Computed values

At the r2SCAN level, an O atom (bonded to 3 Ga; to 2 Ga without the defect; 2.56 Å from the defect) at an O vacancy with one H 2.1 Å away (charge -1; as H on metal; the missing O was bonded to 3 Ga; the metals nearest to the vacant site are Ga at 1.5 Å, Ga at 1.6 Å, Ga at 2.1 Å, Ga at 3.2 Å and Zn at 3.3 Å) in amorphous Ga-Zn oxide (Ga:Zn = 5:1) (remark: such values missed their lab check; a learned potential made the glass; metals trap two of the electrons) shows an oxygen-17 quadrupolar coupling C_Q of 5.08 MHz and an electric-field-gradient (EFG) asymmetry η of 0.07.